Relaxed structures from a DFT study of Se on C's site at the intrinsic stacking fault on (111) in C (Fd-3m)

They can include metastable forms, forms that only their symmetry keeps from distorting, and reference structures, such as a clean host or a free molecule. Many lattices were held, and may come from another functional. Learned potentials proposed many of the starting structures, and made any amorphous part.

A periodic cell with the fault and a point defect at one site (263 C and 1 Se atoms), relaxed in r2SCAN:
264
Lattice="7.5537 -4.3611 0 0 8.7223 0 0 0 22.6721" pbc="T T T"
C 3.778 -2.18 1.511
C 6.296 -2.181 1.512
C 0.001 0 1.511
C 2.518 0 1.511
C 5.036 0 1.511
C 1.26 2.18 1.511
C 3.777 2.181 1.512
C 6.296 2.181 1.511
C 0.001 4.361 1.511
C 2.519 4.361 1.511
C 5.037 4.361 1.511
C 1.26 6.542 1.512
C 5.037 -2.907 2.025
C 1.26 -0.726 2.026
C 3.777 -0.726 2.024
C 6.296 -0.727 2.025
C 0.001 1.453 2.026
C 2.518 1.453 2.026
C 5.036 1.454 2.025
C 1.26 3.633 2.024
C 3.778 3.634 2.025
C 6.297 3.635 2.024
C 0.001 5.815 2.025
C 2.519 5.815 2.025
C 5.036 -2.907 3.565
C 1.26 -0.726 3.568
C 3.776 -0.726 3.563
C 6.295 -0.727 3.565
C 0.001 1.453 3.568
C 2.518 1.453 3.568
C 5.037 1.454 3.565
C 1.26 3.632 3.563
C 3.778 3.634 3.565
C 6.297 3.635 3.563
C 0.001 5.814 3.565
C 2.518 5.814 3.565
C 6.297 -3.634 4.08
C 2.518 -1.453 4.08
C 5.032 -1.451 4.074
C 1.26 0.727 4.085
C 3.776 0.727 4.08
C 6.295 0.727 4.078
C 0.001 2.906 4.08
C 2.518 2.906 4.08
C 5.04 2.91 4.075
C 1.26 5.083 4.075
C 3.778 5.088 4.078
C 0.001 7.269 4.08
C 6.295 -3.632 5.621
C 7.552 -1.454 5.621
C 5.029 -1.449 5.61
C 1.26 0.727 5.633
C 3.778 0.729 5.621
C 6.295 0.727 5.619
C 2.521 2.907 5.621
C 5.044 2.912 5.611
C 1.259 5.079 5.611
C 3.777 5.088 5.619
C 0.002 7.267 5.621
C 2.517 7.267 5.621
C 6.28 -2.172 6.121
C 0.001 0 6.146
C 2.518 0 6.146
C 5.034 0.003 6.131
C 7.553 -0.004 6.131
C 1.26 2.18 6.146
C 3.792 2.189 6.121
C 6.3 2.181 6.131
C 2.52 4.357 6.131
C 5.039 4.364 6.131
C 1.26 6.524 6.121
C 3.773 6.543 6.131
C 6.256 -2.158 7.646
C 3.816 2.203 7.646
C 1.26 6.497 7.646
C 2.525 -0.004 7.701
C 5.034 0.008 7.674
C 7.548 -0.006 7.674
C 1.26 2.188 7.701
C 6.303 2.178 7.674
C 2.524 4.355 7.674
C 5.039 4.369 7.674
C 7.548 4.357 7.701
C 3.769 6.539 7.674
C 7.493 -2.872 8.179
C 3.779 -0.728 8.196
C 6.279 -0.715 8.184
C 7.552 1.434 8.184
C 2.58 1.489 8.179
C 5.055 1.462 8.184
C 1.259 3.637 8.196
C 3.794 3.646 8.184
C 6.293 3.633 8.196
C 2.521 5.795 8.184
C 5.018 5.823 8.184
C 1.26 7.924 8.18
C 7.254 -2.733 9.708
C 3.775 -0.726 9.735
C 6.259 -0.686 9.737
C 7.537 1.402 9.737
C 5.09 1.464 9.737
C 2.817 1.626 9.708
C 1.259 3.632 9.735
C 6.298 3.636 9.735
C 3.813 3.675 9.737
C 2.536 5.763 9.737
C 4.983 5.825 9.737
C 1.26 7.649 9.708
Se 1.259 0.727 9.994
C 5.016 -1.442 10.256
C 7.486 -1.396 10.263
C 6.295 0.727 10.254
C 3.861 0.757 10.263
C 7.539 2.819 10.263
C 5.056 2.919 10.256
C 2.587 2.964 10.263
C 1.26 5.065 10.256
C 3.777 5.087 10.254
C 6.211 5.119 10.263
C 2.534 7.18 10.263
C 5.032 -1.451 11.824
C 7.54 -1.444 11.826
C 3.793 0.734 11.826
C 6.295 0.727 11.826
C 2.532 2.917 11.826
C 5.041 2.91 11.824
C 7.552 2.89 11.826
C 1.259 5.083 11.824
C 3.777 5.088 11.826
C 6.28 5.095 11.826
C 2.52 7.251 11.826
C 1.259 0.726 11.916
C 3.778 -0.727 12.342
C 1.259 3.635 12.342
C 6.294 3.634 12.342
C 5.03 -2.904 12.353
C 7.542 -2.9 12.356
C 6.289 -0.723 12.353
C 2.531 1.461 12.355
C 5.042 1.457 12.353
C 3.783 3.638 12.353
C 0 5.808 12.353
C 2.519 5.807 12.353
C 1.259 7.98 12.356
C 5.033 -2.905 13.914
C 7.546 -2.903 13.919
C 3.776 -0.726 13.91
C 6.292 -0.725 13.914
C 2.526 1.458 13.919
C 5.039 1.456 13.914
C 1.259 3.633 13.91
C 3.781 3.636 13.914
C 6.297 3.635 13.91
C 0.001 5.811 13.914
C 2.518 5.811 13.914
C 1.259 7.986 13.919
C 6.292 -3.634 14.432
C 5.034 -1.453 14.431
C 7.552 -1.452 14.432
C 1.259 0.727 14.431
C 3.78 0.728 14.432
C 6.295 0.727 14.433
C 2.52 2.909 14.432
C 5.038 2.909 14.431
C 1.259 5.086 14.431
C 3.777 5.088 14.433
C 0 7.266 14.432
C 2.519 7.266 14.432
C 6.294 -3.635 15.971
C 2.519 -1.455 15.971
C 5.035 -1.453 15.971
C 1.26 0.727 15.97
C 3.779 0.727 15.971
C 6.295 0.727 15.971
C 0 2.909 15.971
C 2.519 2.909 15.971
C 5.037 2.908 15.971
C 1.26 5.087 15.971
C 3.777 5.088 15.971
C 0 7.268 15.971
C 3.778 -2.181 16.485
C 6.295 -2.18 16.484
C 0 0 16.484
C 2.519 0 16.484
C 5.037 0 16.485
C 1.26 2.181 16.484
C 3.778 2.181 16.484
C 6.295 2.18 16.485
C 0.001 4.361 16.485
C 2.519 4.361 16.485
C 5.036 4.361 16.485
C 1.26 6.541 16.484
C 3.778 -2.18 18.024
C 6.295 -2.18 18.024
C 0.001 0 18.024
C 2.519 0 18.024
C 5.037 0 18.024
C 1.26 2.181 18.024
C 3.778 2.181 18.024
C 6.295 2.181 18.024
C 0.001 4.361 18.025
C 2.519 4.361 18.024
C 5.036 4.361 18.025
C 1.26 6.542 18.024
C 5.037 -2.907 18.538
C 1.26 -0.727 18.537
C 3.778 -0.727 18.537
C 6.295 -0.727 18.538
C 0.001 1.454 18.537
C 2.519 1.454 18.537
C 5.036 1.454 18.537
C 1.26 3.634 18.537
C 3.778 3.634 18.538
C 6.295 3.634 18.537
C 0.001 5.815 18.538
C 2.519 5.815 18.537
C 5.037 -2.907 20.077
C 1.26 -0.727 20.077
C 3.778 -0.727 20.077
C 6.296 -0.727 20.077
C 0.001 1.454 20.077
C 2.519 1.454 20.077
C 5.037 1.454 20.077
C 1.26 3.634 20.077
C 3.778 3.634 20.077
C 6.296 3.634 20.077
C 0.001 5.815 20.077
C 2.519 5.815 20.077
C 6.296 -3.634 20.59
C 2.519 -1.454 20.59
C 5.037 -1.454 20.59
C 1.26 0.727 20.59
C 3.778 0.727 20.59
C 6.296 0.727 20.59
C 0.001 2.907 20.59
C 2.519 2.907 20.59
C 5.037 2.908 20.59
C 1.26 5.088 20.59
C 3.778 5.088 20.59
C 0.001 7.269 20.59
C 6.296 -3.634 22.13
C 2.519 -1.454 22.13
C 5.037 -1.454 22.13
C 1.26 0.727 22.13
C 3.778 0.727 22.13
C 6.296 0.727 22.13
C 0.001 2.907 22.13
C 2.519 2.907 22.13
C 5.036 2.908 22.13
C 1.26 5.088 22.13
C 3.778 5.088 22.13
C 0.001 7.269 22.13
C 3.778 -2.18 22.643
C 6.296 -2.181 22.644
C 0.001 0 22.643
C 2.518 0 22.643
C 5.037 0 22.643
C 1.26 2.18 22.643
C 3.777 2.181 22.644
C 6.296 2.181 22.643
C 0.001 4.361 22.643
C 2.519 4.361 22.643
C 5.037 4.361 22.643
C 1.26 6.542 22.644

A periodic cell with the fault and a point defect at one site (263 C and 1 Se atoms), relaxed in r2SCAN:
264
Lattice="7.5537 -4.3611 0 0 8.7223 0 0 0 22.6721" pbc="T T T"
C 6.292 -2.183 1.508
C 2.514 -0.002 1.507
C 5.032 -0.002 1.507
C 7.551 -0.002 1.507
C 1.256 2.178 1.507
C 3.774 2.178 1.508
C 6.292 2.179 1.508
C 2.515 4.359 1.507
C 5.033 4.359 1.508
C 7.551 4.359 1.508
C 1.256 6.54 1.508
C 3.774 6.54 1.507
C 7.55 -2.91 2.021
C 3.772 -0.729 2.018
C 6.291 -0.729 2.02
C 2.514 1.451 2.02
C 5.032 1.451 2.02
C 7.55 1.451 2.02
C 1.255 3.63 2.018
C 3.773 3.632 2.02
C 6.291 3.632 2.02
C 2.514 5.812 2.02
C 5.032 5.812 2.02
C 1.255 7.993 2.021
C 7.547 -2.912 3.559
C 3.768 -0.73 3.554
C 6.287 -0.73 3.557
C 2.511 1.449 3.559
C 7.547 1.448 3.557
C 5.029 1.45 3.558
C 1.253 3.628 3.554
C 3.771 3.63 3.558
C 6.288 3.63 3.557
C 2.511 5.809 3.556
C 5.028 5.811 3.557
C 1.252 7.991 3.559
C 5.024 -1.455 4.065
C 7.546 -1.459 4.068
C 1.252 0.722 4.073
C 3.769 0.723 4.07
C 6.287 0.722 4.07
C 2.511 2.902 4.07
C 5.029 2.903 4.071
C 7.545 2.902 4.07
C 1.252 5.078 4.065
C 3.769 5.083 4.07
C 6.287 5.083 4.07
C 2.51 7.264 4.068
C 5.017 -1.455 5.598
C 7.54 -1.459 5.604
C 1.25 0.721 5.614
C 3.767 0.722 5.608
C 6.284 0.721 5.609
C 2.509 2.901 5.608
C 5.027 2.902 5.609
C 7.543 2.898 5.608
C 1.249 5.072 5.598
C 3.766 5.081 5.609
C 6.281 5.083 5.608
C 2.506 7.259 5.604
C 6.267 -2.178 6.102
C 2.509 -0.008 6.123
C 5.022 -0.003 6.121
C 7.542 -0.011 6.118
C 1.248 2.176 6.123
C 3.769 2.176 6.121
C 6.284 2.173 6.124
C 2.509 4.35 6.121
C 5.024 4.355 6.124
C 7.543 4.354 6.124
C 1.248 6.516 6.102
C 3.762 6.536 6.118
C 6.253 -2.171 7.624
C 1.247 6.5 7.624
C 2.513 -0.017 7.664
C 5.021 0.001 7.663
C 7.538 -0.011 7.659
C 1.242 2.184 7.664
C 3.768 2.175 7.658
C 6.283 2.171 7.666
C 2.511 4.347 7.663
C 5.022 4.355 7.666
C 7.537 4.351 7.664
C 3.76 6.532 7.659
C 7.5 -2.868 8.132
C 1.267 7.929 8.132
C 3.768 -0.734 8.182
C 6.27 -0.72 8.172
C 2.511 1.449 8.178
C 7.538 1.429 8.17
C 5.023 1.451 8.183
C 1.248 3.63 8.182
C 3.768 3.624 8.183
C 6.283 3.627 8.178
C 2.511 5.789 8.172
C 5.007 5.813 8.17
C 7.329 -2.715 9.597
C 1.313 7.704 9.597
C 3.77 -0.734 9.73
C 6.253 -0.69 9.731
C 7.531 1.398 9.719
C 2.59 1.495 9.702
C 5.035 1.458 9.734
C 1.25 3.631 9.73
C 3.781 3.631 9.734
C 6.298 3.635 9.716
C 2.529 5.759 9.731
C 4.977 5.822 9.719
C 6.227 -3.595 10.223
C 7.503 -1.388 10.236
C 6.271 0.729 10.248
C 5.038 2.908 10.249
C 3.767 5.066 10.248
C 0.001 7.189 10.223
C 2.55 7.191 10.236
C 5.016 -1.448 10.251
C 3.779 0.733 10.257
C 2.525 2.906 10.257
C 1.255 5.067 10.251
Se 0.994 0.574 10.39
C 6.322 -3.62 11.808
C 2.537 -1.46 11.834
C 5.044 -1.446 11.825
C 3.795 0.736 11.842
C 6.305 0.736 11.823
C 0.005 2.926 11.834
C 2.536 2.918 11.842
C 5.051 2.915 11.819
C 1.269 5.091 11.825
C 3.791 5.091 11.823
C 0.026 7.285 11.807
C 1.355 0.782 12.117
C 5.048 -2.896 12.349
C 6.316 3.646 12.327
C 0.016 5.819 12.349
C 1.297 -0.73 12.42
C 3.793 -0.722 12.352
C 6.303 -0.715 12.352
C 0.016 1.487 12.42
C 2.587 1.493 12.446
C 5.056 1.461 12.35
C 1.271 3.646 12.352
C 3.794 3.647 12.351
C 2.533 5.815 12.352
C 5.047 -2.897 13.917
C 3.79 -0.719 13.924
C 6.305 -0.716 13.92
C 5.056 1.463 13.921
C 1.273 3.641 13.924
C 3.796 3.647 13.921
C 6.315 3.645 13.909
C 0.015 5.819 13.916
C 2.533 5.817 13.92
C 1.28 -0.738 13.96
C 0.001 1.477 13.96
C 2.569 1.483 13.981
C 6.303 -3.626 14.445
C 5.048 -1.445 14.438
C 6.31 0.736 14.437
C 5.055 2.918 14.433
C 1.273 5.094 14.438
C 3.792 5.097 14.437
C 0.012 7.271 14.445
C 2.537 -1.454 14.453
C 1.279 0.738 14.471
C 3.805 0.736 14.461
C 0.01 2.924 14.453
C 2.541 2.927 14.461
C 6.303 -3.63 15.982
C 2.534 -1.451 15.986
C 5.048 -1.447 15.979
C 1.272 0.734 15.994
C 3.797 0.731 15.99
C 6.307 0.734 15.979
C 0.011 2.92 15.986
C 2.532 2.923 15.99
C 5.05 2.915 15.977
C 1.271 5.095 15.979
C 3.789 5.095 15.979
C 0.008 7.273 15.982
C 3.79 -2.176 16.496
C 6.305 -2.174 16.493
C 0.009 0.005 16.497
C 2.533 0.005 16.499
C 5.051 0.005 16.498
C 1.271 2.191 16.499
C 3.791 2.188 16.496
C 6.305 2.186 16.493
C 0.011 4.37 16.496
C 2.53 4.371 16.498
C 5.046 4.367 16.493
C 1.27 6.547 16.493
C 3.787 -2.177 18.033
C 6.303 -2.176 18.032
C 0.007 0.004 18.033
C 2.528 0.003 18.034
C 5.047 0.003 18.034
C 1.267 2.187 18.034
C 3.787 2.186 18.033
C 6.302 2.185 18.032
C 0.009 4.367 18.033
C 2.527 4.368 18.034
C 5.043 4.365 18.032
C 1.267 6.546 18.032
C 5.044 -2.904 18.545
C 1.266 -0.723 18.544
C 3.786 -0.724 18.546
C 6.303 -0.723 18.545
C 0.007 1.458 18.544
C 2.526 1.458 18.544
C 5.044 1.458 18.545
C 1.267 3.64 18.545
C 3.785 3.639 18.545
C 6.301 3.638 18.545
C 0.007 5.819 18.545
C 2.526 5.82 18.545
C 5.041 -2.905 20.082
C 1.264 -0.725 20.082
C 3.782 -0.725 20.082
C 6.3 -0.725 20.082
C 0.004 1.456 20.081
C 2.523 1.456 20.082
C 5.041 1.456 20.082
C 1.264 3.637 20.082
C 3.782 3.637 20.082
C 6.299 3.636 20.082
C 0.005 5.818 20.082
C 2.523 5.818 20.082
C 6.299 -3.632 20.594
C 2.522 -1.452 20.594
C 5.04 -1.452 20.594
C 1.263 0.729 20.593
C 3.781 0.729 20.594
C 6.299 0.729 20.594
C 0.004 2.909 20.594
C 2.522 2.909 20.594
C 5.04 2.909 20.594
C 1.263 5.09 20.594
C 3.781 5.09 20.594
C 0.004 7.271 20.594
C 6.296 -3.634 22.131
C 2.519 -1.453 22.131
C 5.037 -1.454 22.131
C 1.26 0.727 22.13
C 3.777 0.727 22.131
C 6.296 0.727 22.131
C 0.001 2.907 22.131
C 2.519 2.907 22.131
C 5.036 2.908 22.131
C 1.26 5.088 22.131
C 3.778 5.088 22.131
C 0.001 7.269 22.131
C 3.777 -2.181 22.643
C 6.295 -2.181 22.643
C 0 0 22.643
C 2.517 0 22.642
C 5.036 0 22.642
C 1.259 2.18 22.642
C 3.777 2.18 22.643
C 6.295 2.18 22.643
C 0 4.361 22.643
C 2.518 4.361 22.642
C 5.036 4.361 22.643
C 1.259 6.542 22.643

A periodic cell with the fault and a point defect at one site (263 C and 1 Se atoms), relaxed in r2SCAN:
264
Lattice="7.5537 -4.3611 0 0 8.7223 0 0 0 22.6721" pbc="T T T"
C 3.781 -2.182 1.507
C 6.299 -2.183 1.508
C 0.005 -0.001 1.506
C 2.523 -0.002 1.507
C 5.04 -0.002 1.507
C 1.264 2.178 1.506
C 3.782 2.179 1.507
C 6.3 2.179 1.507
C 0.004 4.359 1.507
C 2.523 4.359 1.506
C 5.041 4.36 1.507
C 1.264 6.54 1.507
C 5.041 -2.91 2.019
C 1.265 -0.729 2.02
C 3.782 -0.729 2.019
C 6.3 -0.729 2.019
C 0.006 1.451 2.019
C 2.523 1.451 2.02
C 5.042 1.451 2.019
C 1.264 3.63 2.017
C 3.783 3.632 2.019
C 6.301 3.633 2.017
C 0.005 5.812 2.019
C 2.523 5.812 2.019
C 5.044 -2.911 3.557
C 1.268 -0.731 3.558
C 3.785 -0.731 3.556
C 6.303 -0.731 3.557
C 0.009 1.449 3.558
C 2.527 1.449 3.558
C 5.045 1.45 3.556
C 1.267 3.628 3.553
C 3.787 3.631 3.556
C 6.305 3.631 3.553
C 0.009 5.809 3.556
C 2.527 5.809 3.556
C 6.305 -3.638 4.069
C 2.528 -1.459 4.069
C 5.044 -1.458 4.07
C 1.268 0.722 4.072
C 3.787 0.722 4.069
C 6.304 0.722 4.069
C 0.009 2.902 4.069
C 2.528 2.902 4.067
C 5.05 2.906 4.064
C 1.268 5.077 4.064
C 3.786 5.083 4.069
C 0.01 7.264 4.067
C 6.306 -3.639 5.607
C 5.046 -1.459 5.608
C 1.27 0.721 5.613
C 3.792 0.722 5.607
C 6.307 0.72 5.608
C 0.011 2.9 5.607
C 2.534 2.902 5.603
C 5.056 2.906 5.597
C 1.271 5.072 5.597
C 3.79 5.082 5.608
C 0.013 7.259 5.603
C 2.531 7.259 5.606
C 3.789 -2.188 6.123
C 6.304 -2.186 6.12
C 2.531 -0.007 6.123
C 5.049 -0.006 6.123
C 1.271 2.176 6.122
C 3.806 2.183 6.101
C 6.312 2.175 6.117
C 0.011 4.35 6.12
C 2.531 4.35 6.117
C 5.051 4.358 6.12
C 1.272 6.516 6.101
C 0.01 8.714 6.122
C 3.82 2.19 7.623
C 1.273 6.5 7.623
C 6.305 -2.186 7.657
C 2.536 -0.01 7.663
C 5.051 -0.006 7.664
C 1.278 2.184 7.662
C 6.314 2.171 7.658
C 0.009 4.347 7.662
C 2.536 4.35 7.658
C 5.053 4.361 7.662
C 3.79 6.532 7.664
C 0.006 8.705 7.662
C 2.573 1.492 8.131
C 1.253 7.929 8.131
C 5.05 -2.911 8.182
C 3.79 -0.734 8.177
C 6.305 -0.737 8.182
C 0.009 1.449 8.177
C 5.066 1.452 8.169
C 1.271 3.629 8.181
C 3.804 3.64 8.171
C 6.306 3.627 8.181
C 0.009 5.789 8.171
C 2.535 5.79 8.169
C 2.745 1.646 9.596
C 1.206 7.704 9.596
C 5.038 -2.903 9.733
C 7.483 -2.866 9.7
C 3.776 -0.726 9.715
C 6.292 -0.731 9.733
C 7.544 1.397 9.73
C 5.097 1.461 9.717
C 1.27 3.631 9.729
C 6.303 3.627 9.729
C 3.82 3.671 9.73
C 2.542 5.759 9.717
C 5.036 -1.454 10.248
C 6.306 0.705 10.247
C 3.846 0.766 10.222
C 7.524 2.829 10.234
C 5.057 2.913 10.249
C 2.57 2.972 10.234
C 1.265 5.067 10.249
C 3.802 5.09 10.247
C 2.518 7.189 10.222
C 6.294 -3.629 10.256
C 7.548 -1.455 10.256
Se 1.525 0.573 10.389
C 6.278 -3.625 11.841
C 2.493 -1.438 11.806
C 5.023 -1.446 11.818
C 7.537 -1.444 11.841
C 3.751 0.741 11.806
C 6.283 0.73 11.822
C 2.514 2.926 11.833
C 5.029 2.914 11.823
C 7.536 2.901 11.833
C 1.25 5.09 11.823
C 3.768 5.097 11.822
C 1.164 0.782 12.117
C 3.757 -0.715 12.326
C 6.279 -0.714 12.349
C 5.025 1.465 12.348
C 2.503 5.819 12.348
C 5.017 5.822 12.349
C 7.486 -2.868 12.445
C 2.503 1.487 12.419
C 7.54 1.453 12.35
C 1.248 3.645 12.351
C 3.771 3.646 12.35
C 6.28 3.638 12.351
C 1.223 7.992 12.419
C 3.758 -0.716 13.908
C 6.277 -0.715 13.919
C 5.026 1.463 13.915
C 7.54 1.455 13.919
C 1.247 3.64 13.922
C 3.769 3.645 13.919
C 6.284 3.642 13.922
C 2.505 5.818 13.915
C 5.017 5.824 13.919
C 7.504 -2.879 13.98
C 2.518 1.476 13.959
C 1.24 7.984 13.959
C 5.018 -1.444 14.432
C 3.77 0.735 14.444
C 6.281 0.735 14.436
C 5.025 2.915 14.437
C 1.247 5.093 14.437
C 3.763 5.096 14.436
C 2.508 7.271 14.444
C 7.533 -1.435 14.46
C 1.24 0.737 14.47
C 2.509 2.923 14.452
C 7.536 2.907 14.452
C 6.268 5.097 14.46
C 2.511 -1.45 15.981
C 5.023 -1.447 15.976
C 7.541 -1.439 15.989
C 1.247 0.733 15.993
C 3.77 0.731 15.981
C 6.284 0.733 15.978
C 2.509 2.919 15.985
C 5.025 2.913 15.978
C 7.539 2.909 15.985
C 1.249 5.094 15.978
C 3.766 5.094 15.978
C 6.276 5.091 15.989
C 3.768 -2.175 16.492
C 6.282 -2.173 16.495
C 2.51 0.004 16.496
C 5.027 0.005 16.492
C 7.543 0.01 16.497
C 1.249 2.19 16.498
C 3.768 2.186 16.492
C 6.283 2.185 16.495
C 2.508 4.369 16.495
C 5.022 4.365 16.497
C 7.54 4.365 16.498
C 1.25 6.546 16.492
C 3.771 -2.177 18.031
C 6.286 -2.175 18.032
C 2.513 0.003 18.032
C 5.03 0.004 18.031
C 7.547 0.007 18.033
C 1.252 2.187 18.033
C 3.77 2.185 18.031
C 6.287 2.184 18.032
C 2.511 4.367 18.032
C 5.026 4.364 18.033
C 7.545 4.364 18.033
C 1.252 6.546 18.031
C 5.029 -2.904 18.544
C 7.547 -2.903 18.543
C 1.253 -0.723 18.543
C 3.772 -0.724 18.544
C 6.289 -0.722 18.544
C 2.512 1.458 18.543
C 5.03 1.457 18.544
C 7.548 1.458 18.545
C 1.253 3.64 18.545
C 3.77 3.638 18.545
C 6.287 3.637 18.545
C 2.512 5.819 18.544
C 5.032 -2.905 20.081
C 7.55 -2.905 20.081
C 1.256 -0.725 20.081
C 3.774 -0.725 20.081
C 6.292 -0.724 20.081
C 2.515 1.456 20.081
C 5.032 1.456 20.081
C 7.55 1.457 20.081
C 1.256 3.637 20.081
C 3.773 3.636 20.081
C 6.291 3.636 20.081
C 2.515 5.818 20.081
C 6.292 -3.632 20.593
C 2.516 -1.452 20.593
C 5.034 -1.452 20.593
C 7.551 -1.452 20.593
C 1.257 0.729 20.592
C 3.775 0.729 20.593
C 6.292 0.729 20.593
C 2.515 2.909 20.593
C 5.033 2.909 20.593
C 7.551 2.91 20.593
C 1.257 5.09 20.593
C 3.774 5.09 20.593
C 6.296 -3.634 22.13
C 2.519 -1.453 22.13
C 5.037 -1.454 22.13
C 1.26 0.727 22.129
C 3.778 0.727 22.13
C 6.295 0.727 22.13
C 0.001 2.908 22.13
C 2.519 2.907 22.13
C 5.037 2.908 22.13
C 1.26 5.088 22.13
C 3.777 5.088 22.13
C 0.001 7.269 22.13
C 3.779 -2.181 22.642
C 6.296 -2.181 22.642
C 0.002 0 22.641
C 2.52 0 22.642
C 5.038 0 22.642
C 1.261 2.18 22.642
C 3.779 2.18 22.642
C 6.297 2.18 22.642
C 0.001 4.361 22.642
C 2.52 4.361 22.642
C 5.038 4.361 22.642
C 1.261 6.542 22.642
